wurtzite ZnO (space group #186), Ni_Zn, lowest-energy configuration for each charge state / DD-r2SCAN (remark: not checked against measurements) / P_min (q = 0), lowest principal value of the elastic dipole tensor Pij (P > 0 for expansion) -0.9 eV / median of the three elastic dipole tensor eigenvalues for the defect with charge 0 (positive when the crystal tends to expand) -0.3 eV / largest eigenvalue of the defect force-dipole tensor at charge 0 (positive when the defect expands the lattice) 1.3 eV
hydroxylated low-cristobalite SiO2(101) with 4.9 non-geminal silanols per nm², etch step (*O)3SiF + HF(g) + H2O(g) → (*O)2SiF2 + *OH + H2O(g) (HF breaking the Si-O back bond, with H2O as the proton's relay), surface unit cell of 1.63 nm² / r2SCAN+rVV10 / Si-F separation at the saddle point (bond formed in the reaction) 1.70 angstrom / O-H distance at the transition state (a bond that the reaction forms, shorter of two) 0.99 Å / O-H distance at the transition state (a bond that the reaction forms, longer of two) 1.22 Å / F-H separation at the saddle point (bond broken in the reaction) 1.61 angstrom / O-H separation at the saddle point (bond broken in the reaction) 1.20 angstrom / Si-O separation at the saddle point (bond broken in the reaction) 1.74 angstrom
the gas-phase dissociation CH2F⁻ → CHF + H⁻ / ωB97M-V//ωB97X-D3(BJ) (remark: not checked against measurements) / dissociation energy D_0 3.44 eV
amorphous In-Ga-O with In:Ga = 1:2, O atom (bonded to 2 In and 2 Ga; 3.18 Å from the defect) at an O vacancy holding one H (charge +1; as H on metal; the missing O was bonded to 1 In and 3 Ga; nearest metals Ga at 2.1 Å, Ga at 2.1 Å, In at 2.2 Å, Ga at 2.4 Å and Ga at 3.2 Å) / LAK on r2SCAN geometries (remark: such values missed their lab check; a learned potential made the glass) / ¹⁷O C_Q 2.62 MHz
tetragonal ZrO2 (P42/nmc) doped with nitrogen on 6.25% of the anion sites, charge-balanced by oxygen vacancies on 3.12% of the O sites, Zr32O58N4 supercell, zero stress / DFT (PBEsol) (remark: the same calculation in r2SCAN+rVV10 missed its lab check) / average low-frequency dielectric constant at constant strain 46.0 / lowest principal low-frequency permittivity at constant strain, electronic plus ionic 23.1 / intermediate principal static dielectric constant at constant strain 52.3 / largest principal static εr at constant strain 62.5
Si3≡Si• dangling bond near the HfO2/Si(001) interface, 0.6 Å into the Si from interface 1, the upper (001) face of Si against HfO2, total charge +1, reaction: among the atoms of Si-H + H on an anion, a step that breaks Si-H and O-H and forms Si-H and O-H / HISS (remark: one path at one site in one model; the reactants have a lower arrangement; the same calculation in HSE06 missed its lab check) / initial-state energy relative to the isolated neutral dangling bond, gas-phase H2 and a hole at the Si valence-band maximum -1.69 eV
the asymmetric 61.9° grain boundary (1 -5 5)/(-7 -1 1) (Σ17) in CsCl-type RhAl / r2SCAN meta-GGA / area-normalised excess volume 0.47 angstrom / smallest distance between two Al atoms 2.69 angstrom / shortest Al–Rh interatomic distance 2.38 angstrom / smallest distance between two Rh atoms 2.55 angstrom
anatase (TiO2), Fe_Ti, charge -1, spin 5/2, about D2d symmetry, nucleus: Ti with 6 O at 1.90 to 2.00 Å, 3.03 Å from the atom with the most spin, mean of 4 alike / r2SCAN on HSE06 geometries / atomic spin population (Voronoi partitioning) 0.007 electrons
gas-phase reaction TiF3(OH) → TiF2(OH) + F / a collision-limit estimate on CCSD(T)//PBE0-D3(BJ) (remark: not checked against measurements) / log10 of an upper bound on the high-pressure rate constant in s⁻¹ at 200 °C -43.7 / log10 of an upper bound on the high-pressure rate constant in s⁻¹ at 300 °C -33.1 / log10 of an upper bound on the high-pressure rate constant in s⁻¹ at 400 °C -25.6
gas-phase reaction Si(OMe)3(acac) → Si(OMe)2(acac) + OMe, acac: acetylacetonato / ωB97M(2)//PBE0-D3(BJ) (remark: not checked against measurements) / bond dissociation enthalpy at 298 K 302.5 kJ/mol
(2×1)-reconstructed Si(100) surface with each dimer capped by one OH and one H and all OH on the same side of the row, band of the antisymmetric Mo-O stretch of O bonded to Mo (one mode per cell) at the reacting site after the step O-H* + MoO2Cl2 → O-MoO2Cl* + HCl, 1.2 nm² supercell / r2SCAN+rVV10 (remark: the product may have lower forms) / mean bond distance of the stretching bonds 1.688 angstrom / Cartesian harmonic force constant k coupling the two atoms along their bond 48.0 eV/Å²
amorphous In-Ga-O with In:Ga = 1:1, Ga atom (neighbours O at 1.80, 1.83 and 1.86 Å; H at 1.70 Å; nearest metal Ga at 3.18 Å; 1.7 Å from the defect) at an O vacancy holding two H (charge +2; as one H on metal and a hydroxyl; the missing O was bonded to 1 In and 2 Ga; nearest metals Ga at 1.8 Å, Ga at 1.9 Å, In at 2.4 Å, Ga at 3.4 Å and In at 3.8 Å) / LAK on r2SCAN geometries (remark: such values missed their lab check; a learned potential made the glass; the sign means little, as η is near 1) / ⁷¹Ga quadrupolar coupling constant C_Q 24.4 MHz / quadrupole asymmetry parameter η 0.89
Ru-on-Ru(0001) ALD (thermal, first reactant Ru(cod)(CO)3, second reactant HCOOH), doses: 10 Pa for 2 s then 100 Pa for 10 s, with 5 s purges, cod: 1,5-cyclooctadiene / a mean-field microkinetic model on rev-vdW-DF2 (worse than guessing on published processes) (remark: this model missed its lab check; the model has no sink for the precursor's carbon, so any that stays limits growth; no growth of Ru, with solid C favoured; that may be false, as this functional puts deposition too far uphill) / net Ru GPC at 100 °C 0.00 atoms/nm² / net Ru GPC at 200 °C 0.00 atoms/nm² / net Ru GPC at 300 °C 0.00 atoms/nm²
gaseous LaI3, name: lanthanum triiodide / r2SCAN-D4//ωB97X-D3(BJ) (remark: not checked against measurements) / IP_ad (cation rearranges during geometry optimization) 8.52 eV / adiabatic electron affinity Eea 1.93 eV
reaction Ta((CH3)3CN)(N(CH3)2)3(NH2)* → Ta((CH3)3CN)(HN(CH3)2)(N(CH3)2)2(NH)* on N-terminated ε-TaN(10-11) / r2SCAN+rVV10//rev-vdW-DF2 (remark: this method puts whole depositions too far uphill) / reaction energy at infinite separation of the adsorbed species -0.01 eV
β-Ga2O3 (space group C2/m), interstitial N, charge +2, spin 1/2, about C1 symmetry, nucleus: N with 2 O at 1.30 to 1.35 Å and 1 Ga at 1.98 Å, part of the defect and with the most spin / r2SCAN on HSE06 geometries / ¹⁴N nuclear quadrupole coupling constant 5.03 MHz / atomic spin population (Voronoi partitioning) 0.619 electrons
substitutional aluminum on an tantalum site in a-Ta2N, avg. over sites / RPBE on r2SCAN geometries (remark: not checked against measurements; a learned potential made the glass; sites were chosen for an easy hop of the host's atom) / solute–vacancy binding energy for an adjacent Ta vacancy (positive = attraction) 0.06 eV / vacancy exchange barrier with a neighboring Ta vacancy 0.34 eV / activation energy offset from tantalum self-diffusion by vacancy hopping (migration energy difference minus vacancy binding energy) -0.50 eV
gaseous Hf(MeCp)(NMe2)2, name: bis(dimethylamido)(methylcyclopentadienyl)hafnium / ωB97M-V//ωB97X-D3(BJ) (remark: not checked against measurements; more diffuse functions might bind the anion more) / adiabatic electron affinity Eea 0.01 eV / vertical detachment energy of the anion 0.09 eV
the gas-phase dissociation PGMEA⁻ (in loosely held pieces) → CH3CHOC(O)CH3⁻ + CH2OMe, parent molecule: 1-methoxy-2-propyl acetate / ωB97M-V//ωB97X-D3(BJ) (remark: not checked against measurements; the ion is at best metastable) / dissociation energy D_0 2.96 eV
gaseous HfHCl, name: chlorohydridohafnium / r2SCAN-D4//ωB97X-D3(BJ) (remark: not checked against measurements) / IP_vert 7.63 eV / IP_ad 7.12 eV / vertical electron affinity EA_v 0.80 eV / adiabatic electron affinity Eea 0.90 eV / vertical detachment energy of the anion 1.14 eV
SiO2 on Si(001), Si atom (bonded to 1 S at 2.12 Å and 3 Si at 2.33 to 2.40 Å; bonded to the added S; 0.8 Å into the Si from the interface) at a Si dangling bond (backed by three Si, a model of the Pb1 centre) with added SH (charge 0; 0.4 Å into the amorphous SiO2 from the interface) in a stack / r2SCAN ΔSCF on HSE06 geometries (remark: atoms' shifts narrowly missed their lab check; one small model of the interface; the frozen core made Si's shifts 12% too large in test molecules) / Si 2p binding energy minus its mean over interior atoms of the silicon without the defect 0.48 eV
reactant-complex minimum on the gas-phase potential energy surface for the oxidative addition Mo(CO)5 + CH3CH2I → Mo(C2H5)I(CO)5, spin multiplicity 1 / PBE0-D3(BJ)//ωB97X-D3(BJ) (remark: not checked against measurements) / ΔH(298 K) relative to separated reactants -99.2 kJ/mol
HF-mediated Ge–Si bond scission in the SiGe model cluster GeH(SiH3)F-SiH3 in water, 3 added explicit waters, c(etchant) = 1 mol/L, along the associative path / ωB97M-V/SMD//B3LYP-D4 (remark: this method missed its lab check) / ΔG of the reactant complex vs. separated reactants (25 °C) 20.4 kJ/mol / G_rel of the intermediate (adduct, 25 °C, separated reactants as reference) 40.4 kJ/mol / Gibbs free energy ΔG at 25 °C of the second transition state, in which the Ge–Si bond breaks and H is transferred, referenced to infinitely separated reactants 154.7 kJ/mol / Gibbs free energy change from the separated reactants to the product complex at 25 °C -10.8 kJ/mol
La3TiSb5 (space group #193), r2SCAN lattice parameters and atomic positions / LAK + Boltzmann transport with a constant mean free path (remark: the same calculation in r2SCAN missed its lab check; without dispersion, so weakly bound layers or chains may lie too far apart; the mean Hall coefficient's sign depends on the scattering that is assumed; so anisotropic that a polycrystal's value can lie far from the mean) / ordinary low-field Hall coefficient RH for B ∥ a at 295 K (negative for electrons) 7.25 ×10⁻¹⁰ m³/C / low-field ordinary Hall coeff. (295 K, B ∥ c, n-type negative) -16.7 ×10⁻¹⁰ m³/C / 295 K ordinary Hall coeff. (low field, avg. over directions, − for electrons, + for holes) -0.731 ×10⁻¹⁰ m³/C
zincblende Ge0.5Si0.5 (space group #216), Pt_Ge, modeled as ordered, uncharged defect / PBEsol (partly with r2SCAN force constants) + T-matrix and Boltzmann transport (remark: the same calculation in r2SCAN missed its lab check; rough, as its electronic state depends on the k-points; the real, disordered material conducts heat much less well; rough, as an atom is too loosely held to be harmonic; the force constants are rough) / κL at room temperature with 1 × 10¹⁷ defects/cm³ 104 W m-1 K-1 / κ_lat(300 K) at a defect concentration of 1×10¹⁸ cm⁻³ 92.2 W m-1 K-1 / κL at room temperature with 1 × 10¹⁹ defects/cm³ 56.8 W m-1 K-1 / lattice thermal conductivity at room temperature for a defect concentration of 1 × 10²⁰ cm⁻³ 17.8 W m-1 K-1 / lattice thermal conductivity (LTC) with 1 × 10^21 defects/cm^3 at room temperature 3.25 W m-1 K-1
gas-phase ion-pair formation e⁻ + TeMe(NHMe) → TeMe⁻ + NHMe⁺ (rearranged) + e⁻ / r2SCAN-D4//ωB97X-D3(BJ) (remark: not checked against measurements) / thermochemical threshold at 0 K 6.32 eV
tetragonal-phase HfO2 with space group P42/nmc, in-plane lattice fixed to the polar phase's (001) plane at 0% biaxial strain, most stable orientation of this phase / r2SCAN+rVV10 (remark: not checked against measurements) / shortest axis of the pseudocubic unit cell 5.019 angstrom / intermediate pseudocubic lattice parameter 5.046 angstrom / length of the longest pseudocubic cell edge 5.231 angstrom
wurtzite AlN with Gd on 8.33% of the cation sites, (0001) film at +1% biaxial strain, one quasi-random Al44Gd4N48 cell, uniform polarization reversal through the layered hexagonal structure / DFT-LDA (remark: the same calculation in r2SCAN+rVV10 missed its lab check; real films switch at far lower fields) / intrinsic coercive field from the maximum slope of the switching path, forward 29.9 MV/cm / theoretical intrinsic coercivity from the steepest slope of the polarization-reversal path, backward 29.8 MV/cm
amorphous In-Ga-Zn oxide (In:Ga:Zn = 4:2:3), Ga atom (with a share of the trapped electrons; neighbours O at 1.85, 1.85 and 1.87 Å; nearest metal In at 2.57 Å; 2.69 Å from the defect) at interstitial H (charge -1; as a hydroxyl; nearest metals Zn at 2.4 Å, Zn at 2.6 Å, Ga at 2.7 Å, In at 2.8 Å and In at 2.8 Å) / r2SCAN ΔSCF (remark: not checked against measurements; a learned potential made the glass; metals trap two of the electrons, and in HSE06 such forms are almost never as stable as charge +1; without the cell's charged background, about 0.2 eV higher per unit of positive charge) / Ga 2p chemical shift in binding energy, referenced to the average of all Ga sites in the defect-free film -0.55 eV
bare TiN(100), reaction [C4H9S]* + Zr(NMe2)4 → NMe2* + [C4H9S]Zr(NMe2)3 (Zr(NMe2)4 = tetrakis(dimethylamido)zirconium) at a full inhibitor layer of butanethiol (bound by BuSH → C4H9S* + ½ H2; 5.6 per nm²), less one molecule per cell,, 1.78 nm² cell / r2SCAN+rVV10 (remark: not checked against measurements; a higher saddle may lie on the way; from a constrained structure, not a true saddle; its electronic state is in doubt; the reference layer relaxed to a lower form) / reaction barrier from the adsorbed state 3.09 eV
a-SiO2 with OH:Si = 1:6 (Si36O75H6 cell), one HCl molecule, at the TS, bottleneck of one cell, d(center–nearest atom) = 2.42 Å in the unperturbed host, guest–host d_min = 2.29 Å for H···O / r2SCAN+rVV10 (remark: the glass is a bond-switching model; a lower path may be missing) / overall charge on the molecule by Bader partitioning 0.01 e / molecular bond length 1.285 angstrom / max. atomic displ. (host atoms) 0.36 angstrom / energy cost of deforming the glass 0.24 eV
gaseous Se(SiH3), name: (silyl)selenium / binary-encounter-Bethe (BEB) theory on Hartree-Fock orbitals with an ωB97M-V threshold (remark: not checked against measurements) / Maxwellian electron-impact ionization rate coefficient at Te = 2 eV 3.2e-16 m³/s / Maxwellian electron-impact ionization rate coefficient at Te = 3 eV 2.5e-15 m³/s / Maxwellian electron-impact ionization rate coefficient at Te = 5 eV 1.5e-14 m³/s / Maxwellian electron-impact ionization rate coefficient at Te = 10 eV 7e-14 m³/s